Simulation summary

amorphous oxide with a metal composition of In:Ga:Zn = 3:1:2, O atom (bonded to 3 Ga; 2.86 Å from the defect) at interstitial H (charge -1; as a hydroxyl; nearest metals Ga at 2.3 Å, Zn at 2.6 Å, In at 2.7 Å, Ga at 2.8 Å and In at 2.8 Å) / r²SCAN (remark: not checked against measurements; a learned potential made the glass; it may ionize in a larger cell; metals trap two of the electrons, and in HSE06 such forms are almost never as stable as charge +1; without the cell's charged background, about 0.2 eV higher per unit of positive charge; with the core hole its sign may differ) / O 1s XPS binding energy shift (initial-state approximation) referenced to the mean of all O sites in the defect-free film 0.80 eV / initial-state O 1s core-level shift (CLS) from the same atom's binding energy in the pristine structure -0.13 eV
tetragonal Al2Cu in I4/mcm, isolated 0.57 nm thick (110) slab, 5 atomic layers, both faces Al-terminated and cut 1.35 Å above the next Al layer, with 4.9 Cl atoms/nm² adsorbed in an ordered layer on the top face, 300 K, current along [1-1-1] / RPBE on rescaled r2SCAN geometries (remark: not checked against measurements) / ballistic conductance per unit width at E − EF = +0.2 eV 4.71 G₀/nm
zinc-blende GaAs in F-43m, Zn on Ga's site next to a vacancy of As, charge -1, spin 1/2, about Cs symmetry, nucleus: Ga with 3 As at 2.49 Å, with the most spin / r2SCAN on HSE06 geometries (remark: this charge is never the stable one) / spin-up minus spin-down electron count in the atom's Voronoi cell 0.392 electrons
the gas-phase ion-pair formation e⁻ + SeMe(OSiMe3) → SeMe⁻ + OSiMe3⁺ (rearranged) + e⁻ / r2SCAN-D4//ωB97X-D3(BJ) (remark: not checked against measurements) / thermochemical onset at 0 K 7.10 eV
N on O's site near the interface of amorphous HfO2 on amorphous InGa3Zn2O8, 0.1 Å into the amorphous InGa3Zn2O8 from interface 1, at a site bonded to 2 Hf + 1 In / HSE (remark: one site in one model; a metastable level; the glass itself may hold the carrier; includes a wider rearrangement of the stack; not converged with the cell's size; this method missed its lab check) / (0/-1) charge transition level above the VBM of amorphous InGa3Zn2O8 2.16 eV / E_CBM(a-InGa3Zn2O8) − ε(0/-1) 0.70 eV / (0/-1) charge transition level above the VBM of amorphous HfO2 1.61 eV / E_CBM(a-HfO2) − ε(0/-1) 3.95 eV
zinc-blende InP in F-43m, P antisite on the In site complexed with an In-site vacancy (P_{In}–V_{In}), charge 0, spin 1/2, about Cs symmetry, nucleus: P with 4 P at 2.18 to 2.27 Å, part of the defect, 6.6 Å from the atom with the most spin / HSE (remark: a lower, rearranged state exists; the isotropic part lacks core polarization) / isotropic hfcc a(³¹P) -2.57 MHz / dipolar ³¹P hyperfine coupling T (A∥ = A_iso + 2T) 0.32 MHz
wurtzite GaN with Li on 8.33% of the cation sites and Hf on 16.7% of the cation sites, stress-free, one quasi-random Ga36Hf8Li4N48 cell, uniform polarization reversal through the layered hexagonal structure / r2SCAN+rVV10 (remark: not checked against measurements) / polarization switching barrier 263.4 meV per formula unit / reaction energy of polarization switching, E_final − E_initial, without dopant rearrangement 2.6 meV per formula unit / spontaneous polarisation along c, taken as half the switched charge 123.7 μC/cm²
SiCl3N(CH3)2* → N(CH3)2* + SiCl3* on Co/Si-terminated CoSi2(110) / optB88-vdW//rev-vdW-DF2 (remark: not checked against measurements) / reaction energy relative to isolated adsorbed species, without coadsorbate interactions -0.86 eV
the transition state of the gas-phase protolysis Ni(CH2CHCH2)2 + HBr → Ni(CH2CHCH2)Br + CH3CHCH2, singlet path / ωB97X-D3(BJ) / bond-forming H···C distance 1.70 Å / Mayer bond order of the developing hydrogen–carbon bond 0.20
Mg- and Nb-codoped o-HfO2 (Pca2₁), Mg at 6.25% and Nb at 12.5% of the cation sublattice, stress-free, one quasi-random Hf26Nb4Mg2O64 cell, single domain, axis 1 the long one and 3 along the polarization as counted from fluorite / HSE (remark: not checked against measurements) / e33 -1.48 C/m2 / e31 -2.86 C/m2 / e32 -1.73 C/m2 / e15 -0.43 C/m2 / e24 0.55 C/m2
β-Ga2O3 in C2/m, N on O's site next to interstitial H, on the O site with 3 Ga neighbours at a mean 1.91 Å, net spin 1 μB at charge +3 and 0 μB at charge +2, in a metastable form at charge +2 / HSE (remark: the pair isn't bound at some charges; such barriers missed their lab check, and real ones can be far lower) / Eb,n (classical, CC diagram, q = +3 before capture) 0.16 eV / Marcus barrier height for electron trapping at the defect with charge +3 0.07 eV
trigonal V2N in P-31m, B interstitial migration / RPBE on rescaled r2SCAN geometries (remark: not checked against measurements; the lowest interstitial has a host atom off its site, which may take a high barrier to reach; in the undisturbed crystal it would dissolve less, bind to vacancies more strongly and perhaps move faster) / migration energy for three-dimensional diffusion excluding zero-point energy 2.60 eV / migration energy Em for three-dimensional diffusion including r2SCAN ZPE 2.59 eV
hydroxylated wurtzite ZnO(0001) surface with 5.6 OH per nm² in bridge sites, surface Zn atom (bonded to 4 O; 1.3 Å below the adsorbate-free surface's top heavy atom; one of 2 alike) beside intact adsorbed CO2, coverage 0.92 per nm² / r2SCAN ΔSCF on r2SCAN+rVV10 geometries (remark: the slab has an unscreened polarization field; the slab's own field lowers the top's lines by roughly 0.2 eV against the substrate's; its calibration, in a metal, may not carry over; a bond of the surface opens) / Zn 2p3/2 core-level binding energy (CLBE, from the surface's pre-adsorption vacuum level, aligned to one measured peak) 1024.51 eV
monoclinic HfO2 in P21/c, Ca on Hf's site next to Zr on Hf's site, charge -1, spin 1/2, about C1 symmetry, nucleus: Zr with 7 O at 1.95 to 2.30 Å, part of the defect, 3.83 Å from the atom with the most spin / HSE (remark: this charge is never the stable one) / spin-up minus spin-down electron count in the atom's Voronoi cell 0.000 electrons
m-ZrO2, Cl dopant on an O site complexed with a Mg dopant on a Zr site (Cl_{O}–Mg_{Zr}), charge -2, spin 1/2, on the O site with 3 Zr at a mean 2.09 Å, about C1 symmetry, nucleus: Cl with 1 Mg at 2.35 Å and 2 Zr at 2.48 to 2.53 Å, part of the defect, 2.48 Å from the atom with the most spin / PBEsol on HSE06 geometries (remark: the isotropic part lacks core polarization; in a test radical the isotropic part was over 25% off the all-electron value) / isotropic hyperfine parameter A_iso of chlorine-35 -1.16 MHz / anisotropic ³⁵Cl hyperfine parameter b (A∥ = a + 2b) 0.63 MHz
single free layer of graphene, one impact of a neutral 25 eV Ar atom, incident along the normal, on a line that passes 0.76 Å from C at the top and 0.86 Å from C at the top, slab at 0 K, at the moment of the greatest force on the projectile / r2SCAN+rVV10 on r2SCAN geometries (remark: not checked against measurements; one trajectory, not a mean) / E_pot relative to the resting slab plus the isolated projectile 13.37 eV
clean Pd(111), surface Pd atom (bonded to H and 9 Pd, and to Si of the adsorbate; 0.1 Å above the adsorbate-free surface's top heavy atom; one of 4 alike) beside reacted Si2H6 (split into 2 × SiH (on Pd) and 4 × H (on Pd)), coverage 0.95 per nm² / RPBE ΔSCF on r2SCAN+rVV10 geometries (remark: its lab check passed, but had no case like this; other products may be lower) / EB(Pd 3d5/2) (EF = 0, calibrated to one experimental line) 336.04 eV / binding energy offset of the palladium 3d5/2 photoemission peak from the substrate's own peak 0.95 eV
MoCl5 on an otherwise clean Ni(111) surface, coverage 1.20 per nm², intact / r2SCAN+rVV10 / distortion energy of the surface on adsorption 0.22 eV / ΔE_def of the adsorbate 2.38 eV / interaction energy of the deformed adsorbate and surface -7.40 eV / nonlocal vdW term of the adsorption energy -0.89 eV / zero-point energy change upon adsorption (ΔZPE) 0.00 eV / highest harmonic wavenumber of the adsorbate 359 cm⁻¹
gas-phase conversion of TiF2I2 to TiF3I via protonolysis by HF with release of HI / PBE0-D3(BJ)//ωB97X-D3(BJ) (remark: the same calculation in ωB97M-V missed its lab check on activation energies) / Δ‡H at 298 K (singlet PES, referenced to separated reactants) 23.1 kJ/mol
amorphous In-Ga-Zn oxide (In:Ga:Zn = 5:1:6), In atom (bonded to 5 O; 2.24 Å from the defect) at an O vacancy (charge +2; the missing O was bonded to 1 In and 2 Zn; nearest metals In at 2.2 Å, Zn at 2.7 Å, Zn at 2.8 Å, Zn at 2.8 Å and Zn at 3.0 Å) / r²SCAN (remark: such values missed their lab check, which had only other elements; a learned potential made the glass; includes a lasting rearrangement of the glass; the sign means little, as η is near 1) / ¹¹⁵In C_Q 299 MHz / η (EFG) 0.95
InAs (F-43m) with 6.25% of the As atoms replaced by Cl (1.1×10²¹ cm⁻³), periodic array of neutral dopants, at the undoped r2SCAN+rVV10 lattice, site symmetry mm2, no spin-orbit coupling / HSE06 on r2SCAN geometries (remark: not checked against measurements; the host is distorted throughout the cell; one dopant per cell can't show mixed charge states) / host-band free-carrier count per dopant 0.00
4H-SiC, Be dopant on a Si site (Be_{Si}), 4H polytype, charge -2, C3v symmetry / HSE06 at r2SCAN's lattice / average Be–C bond length over 4 bonds to the defect Be 1.903 Å
unsupported 6-cation-layer (101) slab cleaved from ferroelectric o-Hf0.5Zr0.5O2 (Pca21), polar axis c, Hf and Zr in alternate planes, bare / LDA on r2SCAN+rVV10 geometries (remark: not checked against measurements; it may have no barrier to the lower form; only metastable) / E_vac(P+ face) − E_vac(P− face) -0.81 eV
amorphous oxide with a metal composition of In:Ga:Zn = 2:1:3, O atom (bonded to 1 In and 3 Zn at 1.95 to 2.16 Å), defect-free, quenched sample 5 / r2SCAN with semicore states (remark: such values missed their lab check; a learned potential made the glass) / C_Q(¹⁷O) 2.43 MHz